Within ωB97X-D3(BJ), the saddle point for the gas-phase Ti(CH3)Br3 + Al(CH3)3 → Ti(CH3)2Br2 + Al(CH3)2Br ligand-exchange reaction (reaction step 2 of 2 on the singlet potential energy surface) is found to have a Ti-Br bond length (bond that breaks during the reaction) of 2.83 angstrom, a Mayer bond order of the Ti–Br bond broken in the reaction of 0.36, an Al-C bond length (bond that breaks during the reaction) of 2.48 angstrom, a Mayer bond order of the Al–C bond broken in the reaction of 0.23, a d(Ti–C) for the bond formed by the reaction of 2.13 angstrom and a MBO of the Ti–C bond that forms in the reaction of 0.98.
the bimolecular gas-phase exchange TiBr4 + In(CH3)3 → Ti(CH3)Br3 + In(CH3)2Br was studied in ωB97X-D3(BJ), where its Ti–Br interatomic distance for the bond that reacts in the first reactant equals 2.30 angstrom, its Mayer bond order of the first reactant's reacting titanium–bromine bond equals 1.24, its Hirshfeld charge of Ti in the first reactant equals 0.30 e, its length of the reacting In–C bond in the second reactant equals 2.15 angstrom, its Mayer bond order of the reacting In-C bond in the second reactant equals 1.03 and its In Hirshfeld charge (reactant 2) equals 0.60 e.
Within ωB97X-D3(BJ), an intermediate species in the vapor-phase ligand exchange of MoO2Br2 with TiCl4 producing MoO2BrCl and TiBrCl3 (on the singlet surface, new bonds made with the old ones still present) is found to have a d(Ti–Br) for the bond formed by the reaction of 2.57 angstrom and a MBO of the Ti–Br bond that forms in the reaction of 0.64.
the transition state of the gas-phase protolysis TiBr4 + CH3C(O)OH → Ti(CH3C(O)O)Br3 + HBr (singlet path) was studied in ωB97X-D3(BJ), where its bond-breaking Ti···Br distance equals 3.23 angstrom, its MBO(Ti–Br) for the breaking bond equals 0.20, its bond-breaking H···O distance equals 1.83 angstrom, its MBO(H–O) for the breaking bond equals 0.08, its forming Ti–O bond length equals 1.79 angstrom and its Mayer bond index for the forming Ti-O bond equals 0.91.